Task: estimate the Boltzmann equation in the hybrid HSE06 result for elpasolite CuNaRb2F6 (temperature: 300) (remark: without scattering by spins).
Answer: mean lattice thermal conductivity at 300 K by the Boltzmann equation in HSE06 2.00 W/(m K), lattice thermal conductivity in its worst direction at 300 K by the Boltzmann equation in HSE06 2.00 W/(m K) and ratio of the best direction's lattice thermal conductivity to the worst's at 300 K by the Boltzmann equation in HSE06 1.00

Q: What does Boltzmann equation in the hybrid HSE06 give for ZnMg2O3 (space group P-3m1, trigonal) (temperature: 300)?
A: The mean lattice thermal conductivity at 300 K by the Boltzmann equation in HSE06 is 12.08 W/(m K), the lattice thermal conductivity in its worst direction at 300 K by the Boltzmann equation in HSE06 is 8.75 W/(m K), the ratio of the best direction's lattice thermal conductivity to the worst's at 300 K by the Boltzmann equation in HSE06 is 1.57, the mean width of the phonons, as a share of their frequency, at 300 K by the Boltzmann equation in HSE06 is 2.01 % and the share of the lattice thermal conductivity that is tunnelling between modes at 300 K by the Boltzmann equation in HSE06 is 4.19 %.